Calculated properties

Q: What does r²SCAN+rVV10 give for polar orthorhombic (Pca21) HfO2 with Si on 6.25% of the cation sites and Sn on 6.25% of the cation sites (stress-free, one quasi-random Hf28Si2Sn2O64 cell) (remark: the polar phase is strongly distorted)?
A: The mean Born dynamical charge of Si is 4.25 e, the mean Born dynamical charge of Hf is 5.17 e, the mean Born dynamical charge of Sn is 4.42 e and the mean Born dynamical charge of O is -2.53 e.